Calculated properties

elementary step Rh(CH2CHCH2)3* → Rh(CH2CHCH2)2* + CH2CHCH2* over Rh(111) in the presence of 7.6 preadsorbed CO species per nm², 1.57 nm² cell by harmonic transition-state theory on r2SCAN+rVV10//rev-vdW-DF2 (remark: the same calculation in rev-vdW-DF2 missed its lab check on clean surfaces' barriers; the path may rise further; any barrier to entering the layer is left out; only an estimate, as no saddle converged; the slab's lower magnetic state isn't used; may be too fast, as any rise to the separated fragments isn't counted) → log10 of the reactive sticking coefficient at 300 °C, neglecting site blocking by the layer 0.0
the reactant complex of the gas-phase oxidative addition NiCl2 + HI → NiHCl2I, triplet by ωB97X-D3(BJ) → I–H distance (bond broken in the reaction) 1.61 angstrom, Mayer bond index of the I-H bond that the reaction cleaves 0.96, Ni-I internuclear distance for the bond formed in going from reactants to products 2.63 angstrom, bond order (Mayer) of the Ni–I bond formed on going from reactants to products 0.52, Ni-H internuclear distance for the bond formed in going from reactants to products 3.24 angstrom, bond order (Mayer) of the Ni–H bond formed on going from reactants to products 0.00
wurtzite AlN (No. 186), Ca substituting for Al neighboring Ca substituting for Al, charge +1, spin 3/2, about C1 symmetry, nucleus: N with 3 Al at 1.90 to 1.94 Å and 1 Ca at 2.22 Å, 3.82 Å from the atom with the most spin by r2SCAN on HSE06 geometries (remark: the ground state is unsure) → CQ(¹⁴N) 4.67 MHz, net unpaired spin inside the atomic Voronoi polyhedron 0.693 electrons
abstraction reaction Al(C2H5)3 + O → Al(C2H4)(C2H5)2 + OH in the gas phase by r2SCAN-D4//ωB97X-D3(BJ) → enthalpy of reaction at 298 K -95.0 kJ/mol
low-cristobalite SiO2 (101) facet terminated by single silanols at 4.9/nm², C atom (in C4H10InO3; bonded to 3 H and C; one of 2 alike) of the adsorbed product of the step O-InEt2* + O3 → O-InEt(OOOEt)* (earlier: InEt3 binds at O-H and loses Et as C2H6), coverage 0.61 per nm² by r2SCAN ΔSCF on r2SCAN+rVV10 geometries (remark: its lab check passed, but had no case like this; the product may have lower forms) → C 1s binding energy (referenced to the vacuum level of the adsorbate-free surface, calibrated to one measured line) 290.31 eV
[WO2(C2H3O2)(OH)(H2O)2](aq) + C2H4O2(aq) = [WO2(C2H4O2)2(OH)2](aq) + H2O, ligand, in any protonation state: acetate by r2SCAN-D4/SMD//B3LYP-D4 with 12 explicit outer waters (remark: not checked against measurements, and ωB97M-V/SMD's mean absolute error on binding constants is 2.5 log units) → base-10 logarithm of the equilibrium constant at 25 °C -4.1
uncovered Co(0001) surface, reaction Ti(NMe2)3* → Ti(NMe2)2* + NMe2* (further dissociation; following Ti(NMe2)4 → Ti(NMe2)3* + NMe2*; the grafted Ti is bonded to three Co of the surface), 0.84 nm² cell by r2SCAN+rVV10 (remark: not checked against measurements) → activation energy 1.26 eV, backward reaction barrier 0.17 eV
amorphous 1:3:2 indium-gallium-zinc oxide, Zn atom (bonded to 5 O; to 4 O without the defect; 3.70 Å from the defect) at an O vacancy holding one H (charge +1; as H on metal; the missing O was bonded to 2 Ga and 1 Zn; nearest metals Ga at 1.8 Å, Zn at 2.0 Å, Ga at 2.8 Å, Zn at 3.3 Å and Ga at 3.5 Å) by LAK on r2SCAN geometries (remark: such values missed their lab check; a learned potential made the glass; includes a lasting rearrangement of the glass) → zinc-67 quadrupolar coupling C_Q -19.8 MHz
GaF3(01-12) (5-fold-coordinated site), ligand transfer F* + AlCl3 → Cl* + AlFCl2, which hands Cl to a top Ga atom (originally bonded to 5 F), 2.01 nm² cell by rev-vdW-DF2//r2SCAN+rVV10 (remark: not checked against measurements; the ligand ends on another atom) → ΔE_rxn from the most strongly bound state found to the separated products 2.22 eV
dimer-reconstructed Ge(100)-(2×1) surface with each dimer atom capped by one Br, etch step (*Ge)2(*GeBr)GeBr + Cl(g) → (*Ge)2GeBrCl + *GeBr• (Cl• breaking the Ge-Ge dimer bond), 1.28 nm² cell by r2SCAN+rVV10 (remark: this method missed its lab check on barriers; a barrierless path may exist; semilocal DFT tends to lower or remove radicals' barriers; without the halogen atom's spin-orbit coupling) → saddle-point energy relative to the separated reactants -1.29 eV
amorphous indium gallium oxide with an atomic In:Ga ratio of 1:5, O atom (bonded to 3 Ga; 3.65 Å from the defect) at an O vacancy (charge +2; the missing O was bonded to 1 In and 2 Ga; nearest metals Ga at 2.1 Å, Ga at 2.3 Å, In at 2.4 Å, Ga at 3.1 Å and Ga at 3.2 Å) by LAK on r2SCAN geometries (remark: such values missed their lab check; a learned potential made the glass; includes a lasting rearrangement of the glass) → ¹⁷O QCC (C_Q) 6.00 MHz
stack of 6 MoS2 monolayers in AbA CaC AbA BcB AbA BcB order, sites lettered from the bottom, anions in capitals by rev-vdW-DF2 with spin-orbit coupling (remark: not checked against measurements) → proportion of the conduction-band-edge state localised in layer 5 from the bottom 8 %, proportion of the conduction-band-edge state localised in layer 6 from the bottom 2 %
polar orthorhombic (Pca21) HfO2 with La on 6.25% of the cation sites and compensating vacancies on 1.56% of the O sites, (001) film at -1% biaxial strain, one quasi-random Hf30La2O63 cell, uniform polarization reversal through the tetragonal structure by PBEsol (remark: not checked against measurements; the tetragonal structure is distorted) → polarization reversal barrier 68.6 meV per formula unit, ΔE(reversed − initial), same dopant site occupancy 43.3 meV per formula unit, Ps along c (ΔP/2) 50.4 μC cm⁻²
gas-phase protolysis Pt(CH3O)(CH3)(cod) + CH3OH → Pt(CH3O)2(cod) + CH4, cod: 1,5-cyclooctadiene by ωB97M-V//ωB97X-D3(BJ) (remark: this method missed its lab check on activation energies) → ΔH‡(298 K) relative to separated reactants on the singlet surface 159.9 kJ/mol
uncovered (-111) face of ZrO2 in the monoclinic phase, one impact of a neutral 25 eV Ar atom, incident along the normal, aimed at a point 0.1 Å from the highest Zr atom, on a line that passes 1.71 Å from O at the top and 0.10 Å from Zr 0.9 Å below the top, slab at 0 K, depths below the host's highest atom, negative above it by r2SCAN molecular dynamics (remark: one trajectory, not a mean) → total kinetic energy of the slab atoms after 40.9 fs 15.41 eV, total kinetic energy of the slab atoms after 55.2 fs 11.75 eV, total kinetic energy of the slab atoms after 67.5 fs 9.11 eV, total kinetic energy of the slab atoms after 108.3 fs 5.20 eV, total kinetic energy of the slab atoms after 274.4 fs 6.48 eV
HfO2(001) (monoclinic, clean surface), Ta atom (in Cl4Ta; bonded to 4 Cl, and to 2 O of the surface) of reacted TaCl5 (split into Cl4Ta (on Hf and O) and Cl (on Hf)), coverage 0.95 per nm² by PBEsol ΔSCF on r2SCAN+rVV10 geometries (remark: its lab check passed, but had no case like this; the surface is metastable, as it has a lower form; its calibration, in a metal, may not carry over; other products may be lower; less sure for a transition metal in a compound) → Ta 4f7/2 binding energy (referenced to the vacuum level of the adsorbate-free surface, calibrated to one measured line) 31.70 eV
surface reaction CH3OH_ads → CH2OH_ads + H_ads on Ru(0001) with 11.8 × 10¹⁴ cm⁻² of preadsorbed F, 1.02 nm² cell by RPBE//rev-vdW-DF2 (remark: not checked against measurements; the layer rearranges into a higher form than its reference, and a lower one may exist) → reaction energy with each species adsorbed separately 1.56 eV
trivalent Si (one dangling bond, neighbors Ge, O and Si) near the interface between SiO2 and (001)-oriented Si0.5Ge0.5 epitaxially strained to Si, 0.7 Å into the Si0.5Ge0.5 from interface 2, total charge 0, reaction: Si-H + H′2 → Si-H′ + HH′ by r2SCAN+rVV10 + transition-state theory with a kT/h prefactor (remark: one path at one site in one model; the reactants have a lower arrangement; the same calculation in HSE06 missed its lab check) → log10(kf/s⁻¹) with zero-point energy correction at 125 °C -6.3, log10(kf/s⁻¹) with zero-point energy correction at 400 °C 1.8
Al(CH3)2Cl* on Al3Ti(110) (Al-terminated) with 6.4 I per nm² pre-adsorbed, 1.4 nm² cell by optB88-vdW//rev-vdW-DF2 (remark: the same calculation in rev-vdW-DF2 missed its lab check on clean surfaces; the surface itself rearranges; the layer rearranges into a lower form than its reference; an adsorbed state may be short-lived) → binding energy to the surface (negative if bound) -0.57 eV
pristine (100) face of TiN, ordered monolayer of the alcohol C8H18O (R-OH → RO* + ½ H2, R = octyl), 3.74 molecules per nm², 1 per cell by rev-vdW-DF2 (remark: this kind of calculation missed its lab check) → monolayer thickness (top atom of the uncoated surface to top atom of the molecules, excluding H) 8.3 angstrom
H-passivated Si(100)-(2×1), each dimer atom bonded to one H, reaction Si-H* + Mn(iPr-amd)2 → Si-Mn(iPr-amd)* + HiPr-amd (ligand exchange on a hydrogen-ended surface; iPr-amd = N,N'-diisopropylacetamidinato), 1.18 nm² cell by RPBE//r2SCAN+rVV10 (remark: not checked against measurements; crowded by its periodic images) → transition-state energy relative to the adsorbed state 0.86 eV, ΔETS with reactants at infinite separation as reference 2.68 eV, reverse barrier from the adsorbed products 0.99 eV
amorphous 10:1:1 indium-gallium-zinc oxide, In atom (bonded to 5 O; 2.46 Å from the defect) at two interstitial H from a split H2 (charge 0; as one H on metal and a hydroxyl; the metals nearest to either H are In at 1.9 Å, In at 2.0 Å, In at 2.5 Å, In at 2.6 Å and In at 2.7 Å) by LAK on r2SCAN geometries (remark: such values missed their lab check, which had only other elements; a learned potential made the glass; the sign means little, as η is near 1) → ¹¹⁵In quadrupolar coupling constant C_Q 192 MHz
Si dangling bond (backed by two C and one N) with an added Br near the nitrided SiO2/4H-SiC(11-20) interface, 0.7 Å into the 4H-SiC from interface 2 by HISS (remark: one site in one model; shallow levels aren't counted; a lower structure may be missing) → stable charge state q for all Fermi levels in the 4H-SiC gap 0.00 e
(0001) face of hexagonal-phase La2O3 after hydroxylation, with OH at an areal density of 10.0 nm⁻², surface O atom (bonded to H and 2 La, and to Ta of the adsorbate; donating an H bond to O; 0.1 Å below the adsorbate-free surface's top heavy atom) beside the adsorbed product of the step O-H* + O-Ta(NMe2)4* → (O)2Ta(NMe2)3* + HNMe2 (earlier: Ta(NMe2)5 binds at O-H and loses NMe2 as HNMe2), coverage 0.83 per nm² by HSE06 ΔSCF on r2SCAN+rVV10 geometries (remark: its lab check passed, but had no case like this; one of several forms of this termination; the surface is metastable, as it has a lower form; the product may have lower forms; a little less sure, as it converged slowly) → O 1s binding energy (referenced to the vacuum level of the adsorbate-free surface, calibrated to one measured line) 534.68 eV
N-on-O substitutional defect near the amorphous SiO2/amorphous InGaZnO4 heterointerface, 1.3 Å into the amorphous InGaZnO4 from interface 1, at a site bonded to 1 Ga + 2 In by r²SCAN (remark: one site in one model; a metastable level in HSE06; the glass itself may hold the carrier; not converged with the cell's size; the same calculation in HSE06 missed its lab check) → (+1/0) charge transition level above the VBM of amorphous InGaZnO4 0.33 eV
vapour-phase ligand metathesis BCl3 + Si(CH3)3(N(CH3)2) → BCl2N(CH3)2 + SiCl(CH3)3 by PW6B95-D3(BJ)//ωB97X-D3(BJ) (remark: not checked against measurements) → ΔH‡(298 K) relative to separated reactants on the singlet surface -2.8 kJ/mol
interstitial O in non-crystalline In-Zn oxide of metal ratio In:Zn = 5:1, charge -1, with O bonded to In at 2.05 Å, In at 2.12 Å, In at 2.23 Å by r²SCAN (remark: a learned potential made the glass; a lower form of another sort isn't counted) → AIM charge q(O) of that atom -1.10 e
gas-phase Nb(ethenyl)F4 → NbF4 + C2H3 by CCSD(T)//ωB97X-D3(BJ) (remark: not checked against measurements) → BDE(0 K) 2.77 eV
aqueous conversion of [Al(C9H6NO)(H2O)4]²⁺ (octahedral, singlet, ligand bound by 1 phenolic O and 1 ring N) to [Al(C9H7NO)(OH)(H2O)4]²⁺ (octahedral, singlet, ligand bound by 1 phenolic O, protonated at ring N), balanced by liquid water; ligand, in any protonation state: 8-hydroxyquinolinate by r2SCAN-D4/SMD//B3LYP-D4 with no outer waters (remark: not checked against measurements) → change in standard Gibbs free energy at 25 °C 2.5 kJ/mol
aqueous Zn-S scission with H3PO4 as the etching species (Zn(OH)(H2O)2-SH cluster for ZnS), 3 further explicit waters, etchant at 1 mol/L, an alternative to the lowest path found, a path on which the metal first binds the new group by LC-ωPBE-D3(BJ)/SMD//B3LYP-D4 (remark: this method missed its lab check; the metal has fewer neighbors than in many solids, so may react far more easily than its film; the metal may hold too few waters; ωB97M-V's barriers on metals are below measured ones) → Gibbs energy of activation at 25 °C taken as the largest increase from the reactants or any preceding minimum 59.4 kJ/mol
the reaction NiCp(NO)* → Ni(Cp)* + NO* on Al/Ni-terminated NiAl(110) precovered with 3.0 (Cp) per nm², 1.64 nm² cell by RPBE//rev-vdW-DF2 (remark: the clean surface's cell may differ in width) → transition-state energy relative to that on the clean surface, both referenced to the gas phase 1.20 eV
single F atom inserted into amorphous Ru72B28, mean over cells by r2SCAN on a learned potential's geometries (remark: a learned potential made the glass; too high, as those sites weren't relaxed in DFT) → median relative site energy vs. the most stable site, other sites only 2.20 eV